First-principles data

crystal  symmetry  system  method  theoretical band gap [eV]
Cd2Si3GeO10  P-1  -  DD-r2SCANH  6.3
SnGe4Si  Imm2  P = 1.5 GPa  QSGW  0.9